First-principles data

Formula & Case & Functional & Remark & Result \\
\hline
amorphous SiO$_{2}$ surface with an OH density of 4.1 nm⁻² & reaction [C5H13O2Si]* + Ru(chd)(CO)3 → [C5H13O2Si]Ru(chd)(CO)2* + CO (Ru(chd)(CO)3 = tricarbonyl(1,3-cyclohexadiene)ruthenium) at a full inhibitor layer of trimethoxy(propyl)silane (bound by Si(nPr)(OMe)3 + H* → SiC5H13O2* + CH4O; 2.8 per nm²), less one molecule per cell,, cell footprint 1.45 nm² & r2SCAN+rVV10 & an unconfirmed saddle; one patch of a glass that a learned potential made; the slab has a lower form & QTAIM charge of the reacting O atom at the transition state -1.42 e; QTAIM charge of the reacting Ru atom at the transition state 0.80 e; QTAIM charge of the reacting C atom at the transition state 1.16 e \\
amorphous TiO$_{2}$ surface with an OH density of 4.1 nm⁻² & reaction O-H* + Hf(MeCp)2Me2 → O-Hf(MeCp)Me2* + MeCpH (Hf(MeCp)2Me2 = dimethylbis(methylcyclopentadienyl)hafnium), cell footprint 1.46 nm² & r2SCAN+rVV10 & one patch of a glass that a learned potential made & QTAIM charge of the reacting O atom at the transition state -1.19 e; QTAIM charge of the reacting H atom at the transition state 0.44 e; QTAIM charge of the reacting Hf atom at the transition state 2.31 e \\
amorphous Al$_{2}$O$_{3}$ surface with an OH density of 7.2 nm⁻² & reaction O-[C3H9Si]* + HfCl4 → O-HfCl3* + [C3H9Si]Cl at a full inhibitor layer of (dimethylamino)trimethylsilane (bound by SiMe3(NMe2) + H* → SiC3H9* + C2H7N; 2.7 per nm²), cell footprint 1.11 nm² & r2SCAN+rVV10 & one patch of a glass that a learned potential made; the slab has a lower form & QTAIM charge of the reacting O atom at the transition state -1.55 e; QTAIM charge of the reacting Si atom at the transition state 2.93 e; QTAIM charge of the reacting Hf atom at the transition state 2.49 e; QTAIM charge of the reacting Cl atom at the transition state -0.68 e \\
bare amorphous HfO2 & reaction MoCl5 → MoCl4* + Cl* at a full inhibitor layer of aniline (bound by aniline → C6H6N* + H*; 1.7 per nm²), less one molecule per cell,, 1.19 nm² cell & r2SCAN+rVV10 & one patch of a glass that a learned potential made; the reference layer relaxed to a lower form & QTAIM charge of the reacting O atom at the transition state -1.33 e; QTAIM charge of the reacting Hf atom at the transition state 2.68 e; QTAIM charge of the reacting Mo atom at the transition state 1.98 e; QTAIM charge of the reacting Cl atom at the transition state -0.61 e \\